Calculated properties

r2SCAN meta-GGA predicts that a CuInP2S6-type monolayer of CuInP2Se6 (at -2% biaxial strain, in a form with no polar shift, on the polar form's lattice) (remark: not checked against measurements) has an energy difference ΔE vs. the polar structure of 99.28 meV per 10-atom cell. DFT (PBEsol) gives a CuInP2S6-type monolayer of AgLaP2Se6 (antipolar arrangement with alternate cell rows inverted, constrained to the polar-phase lattice) (remark: not checked against measurements) an energy difference ΔE vs. the polar structure of 26.3 meV per 10-atom cell.